DFT results

Al2Cu3Ag [P3m1], neutral copper vacancy (site 3 of 3), 54-atom cell by hybrid DFT (HSE06) => density of states within about 0.4 eV of the Fermi level 0.229 states/eV per atom
MoCrC [P3m1], neutral Cr-on-Mo antisite, 27-atom cell by r²SCAN+rVV10 => density of states within about 0.4 eV of the Fermi level 0.721 states/eV per atom
Ba2AuIn4Ge3 [C222], Ga substituting for Ge (4-fold site), 1 in 9 by DFT (r2SCAN) => density of states within about 0.4 eV of the Fermi level 0.355 states/eV per atom
PdCo2Se4 [C2/m] by hybrid DFT (HSE06) => density of states within about 0.4 eV of the Fermi level 0.278 states/eV per atom, highest zone-centre vibration of the computed cell 290.0 cm⁻¹, energy of mixing from Pd3Se4 and Co3Se4 in the C2/m structure 73.38 meV/atom